DFT results

formula & space group & case & functional & DOS near EF (about ±0.2 eV) [states/eV per atom] \\
\hline
InMo4GeC2(11-20) slab & P-6m2 & 7.8 Å film & hybrid DFT (HSE06) & 0.426 \\